DFT results

CH₃C(C)C(C)CH₃(ad) → 2 CH₃CC(ad) on RuSi(110) (CsCl type, Ru/Si-terminated) / rev-vdW-DF2 / d(C–C) at the saddle point for the bond being cleaved 2.36 angstrom / ν‡ (magnitude of the imaginary frequency, fixed slab) 423 cm-1 / net atomic Bader charges summed over the adsorbate in the transition state -1.89 e / ZPE correction to Ea,fwd -0.13 eV